| Crystal | Space group | Functional | Remark | Formation energy from the elements [eV/atom] |
|---|---|---|---|---|
| Y2SnSe4 | C2/m | GGA-PBEsol | - | -1.4 |
| AlGe2Sb | I-42d | HSE06 hybrid DFT | - | 0.0 |
| Ag<sub>2</sub>CuIn | Pmmm, #47 | GGA-PBEsol | - | 0.0 |
| AuLa<sub>2</sub>Si | Amm2, #38 | HSE06 hybrid DFT | - | -0.8 |
| Al<sub>5</sub>N<sub>6</sub>Sc | P31m, #157 | r2SCAN meta-GGA | - | -1.7 |
| H<sub>6</sub>KRuY | F-43m, #216 | r2SCAN meta-GGA | - | -0.5 |
| Cd<sub>2</sub>MgS<sub>2</sub>Te | I-4m2, #119 | GGA-PBEsol | - | -0.8 |
| BaCuInZn | R3m, #160 | MS-B86bl | doubtful: it includes the strain energy of another functional's geometry | -0.2 |
| Cs<sub>2</sub>K<sub>2</sub>Mg<sub>4</sub>P<sub>3</sub>Sb | I4mm, #107 | DFT-LDA | - | -0.7 |
| Al<sub>2</sub>As<sub>2</sub>InSb | P3m1, #156 | PBEsol+D3 | - | -0.2 |
| CoLu<sub>2</sub>Ni<sub>3</sub> | R-3m, #166 | HSE06 hybrid DFT | - | -0.4 |
| Ba<sub>2</sub>O<sub>6</sub>SSr | Fm-3m, #225 | BLYP | doubtful: it includes the strain energy of another functional's geometry | -2.1 |